Simulation summary

According to r2SCAN+U+rVV10, FeHgBr4 (P-42c, tetragonal) has a principal component of the electric field gradient at the iron site of 19.9 ×10²¹ V/m², a quadrupole asymmetry parameter for iron of 0.52, a principal component of the electric field gradient at the bromine site of -25.8 ×10²¹ V/m², a quadrupole asymmetry parameter for bromine of 0.89, an absolute value of the nuclear quadrupole coupling constant of bromine of 193 MHz and a highest-frequency Br NQR line of 108 MHz.
According to r²SCAN, Ti3MnRu2 (P4/mmm) has an electronic DOS at the Fermi energy of 0.31 per eV per atom.
At the r²SCAN level, PtCdBi2O6 (R3, rhombohedral) shows a principal component of the electric field gradient at the cadmium site of 6.51 ×10²¹ V/m² and a quadrupole asymmetry parameter for cadmium of 0.00.
According to r2SCAN+rVV10, Au2Ba3As4 (C2/m, monoclinic) has a Fermi-level density of states g(E_F) in the presence of SOC of 0.09 per eV per atom.
At the r²SCAN level, ZrHfGe2 (R-3m, rhombohedral) shows a Re ε_r at 633 nm wavelength of 6.0 and an imaginary part of the dielectric constant at a wavelength of 633 nm of 21.
According to r²SCAN, PdZr3C (Cmcm, orthorhombic) has an average Bader volume per Zr atom of 15.5 Å^3, an average Bader volume per Pd atom of 27.0 Å^3 and an average Bader volume per C atom of 15.1 Å^3.
At the r²SCAN level, La2BaF8 (C2/m, monoclinic) shows a conduction-band effective mass of 16.00 mₑ.
According to r2SCAN+rVV10, AlZrBr7 (Pc) has an Al–Br nearest-neighbor distance of 2.24 Å and a Zr–Br nearest-neighbor distance of 2.47 Å.
At the r²SCAN level, ScSr2O4 (I4/mmm, tetragonal) shows a crystallographic density D_x of 4.49 g/cm^3.
According to r²SCAN, Mn5Si (C2/m, monoclinic) has a Mn 3d partial density of states at the Fermi level per eV per Mn atom of 0.53 and a Si 3p partial density of states at the Fermi level per eV per Si atom of 0.16.
According to r²SCAN, Sn2PtY2 (C2/m, monoclinic) has a ⟨q_Bader⟩(Y) of 1.65 e, a ⟨q_Bader⟩(Pt) of -1.81 e and a ⟨q_Bader⟩(Sn) of -0.74 e.
According to r²SCAN, Pd5La2Ge2 (P4/mmm, tetragonal) has a per-atom electron population of the occupied Ge(4s) states of 1.3, an occupied Ge 4s band centre relative to E_F of -9.20 eV, a per-atom electron population of the occupied Ge(4p) states of 2.9 and an occupied Ge 4p band centre relative to E_F of -3.18 eV.